First-principles data

Compound	System	Functional	Remark	Site-projected s spin magnetisation (PAW sphere) [electrons]	p-projected spin density integrated over the atomic PAW sphere [electrons]	nd↑ − nd↓ in the atom's PAW sphere [electrons]
am-InGaZnO₄	Ga atom (neighbours O at 1.81, 1.84, 1.85 and 1.89 Å; nearest metal Ga at 2.92 Å; 4.47 Å from the defect) at an O vacancy (charge +1; the missing O was bonded to 1 Ga and 2 Zn; nearest metals Zn at 1.8 Å, Ga at 1.8 Å, Zn at 2.3 Å, Zn at 2.6 Å and Zn at 3.2 Å)	LAK on r2SCAN geometries	a learned potential made the glass; it may ionize in a larger cell; this form is never the stable one in HSE06	0.005	0.004	0.001